| formula | case | method | remark | result |
|---|---|---|---|---|
| Ge dangling bond backed by Si_2Ge, with added Cl, in the interface region of SiO2 on a strain-relaxed Si0.75Ge0.25(001) substrate | 0.9 Å deep in Si0.75Ge0.25, measured from interface 1 | HSE06 | one site in one model; the site was built around H, so may be tight; a lower structure may be missing; not checked against measurements | passivation energy referenced to molecular Cl2 (negative = exothermic, E_F at mid-gap of Si0.75Ge0.25) -1.95 eV; reaction energy of passivation by HCl with 1/2 H2 released (negative if exothermic), E_F at mid-gap of Si0.75Ge0.25 -0.97 eV |
| dangling bond on a Ge atom back-bonded to three Ge atoms, with Cl added, near the interface between GeO2 and Ge(001) | d_int = 0.8 Å (in Ge, from interface #1) | r2SCAN | one site in one model; the site was built around H, so may be tight; a lower structure may be missing; not checked against measurements | ΔE_pass (molecular Cl2 reference, E_F at Ge midgap, negative if exothermic) -1.33 eV; passivation energy with HCl, releasing 1/2 H2 (negative if exothermic, Fermi level at Ge midgap) -0.36 eV |